compound	symmetry	case	theory	remark	formation energy [eV]
SrRh2SiGe	I4mm	neutral Ge vacancy, 25-atom cell, from the pure elements	r2SCAN+SOC	-	2.75
SnGeSb₄Te₈	Pm, No. 6	neutral Va_Sb center (site 2 of 4), 28 atoms per supercell, pure elements as reference	r2SCAN+rVV10	-	0.40
IrV₃Zr₂	P6₃/mmc, No. 194	neutral Va_Zr center, 36 atoms per supercell, pure elements as reference	PET-MAD-S 1.6 (machine-learned potential)	-	4.08
CdSn4Se5	I4	neutral Cd-on-Se antisite (next to 2 Cd and 4 Sn), 30-atom cell, from the pure elements	r2SCAN	-	2.31
In₂Se₅	I4/m, No. 87	neutral Va_Se center (4-fold site), 28-atom cell, In-rich growth conditions	mBEEF	doubtful: it includes the strain energy of another functional's geometry	1.25
Ni₂Pt₃Co	C2/m, No. 12	neutral Co_Ni center (site 2 of 3), 36 atoms per supercell, pure elements as reference	BEEF-vdW	doubtful: it includes the strain energy of another functional's geometry	0.03
hexagonal lithium potassium sulphate	-	neutral Va_O center (2-fold site), 42 atoms per supercell, pure elements as reference	r2SCAN	-	3.31
PtNaRbF₆	P312, No. 149	neutral Rbᵢ center, 27 atoms per supercell, pure elements as reference	PBEsol	-	-1.39